Calculated properties

formula & symmetry & theory & result \\
\hline
RbBi2F7 & Pmmn & PBEsol, of the electrons alone, at long wavelengths & refractive index (RI) 1.690; Δn 0.064 \\
NaLaSe2 & R-3m & DD-RSH-CAM with spin-orbit coupling & theoretical E_g 3.3 eV \\
Ba3CaOCl6 & P63mc & r2SCAN+rVV10 & static dielectric constant κ 8 \\
ScRhPdPb & F-43m & a learned potential, which relaxed it where DFT didn't & volume V from ML-potential-only geometry optimization 17.23 Å³/atom; ΔE_f (MLIP-only relaxation) -0.682 eV atom⁻¹; ML-predicted energy above hull at the ML-relaxed geometry 31 meV atom⁻¹ \\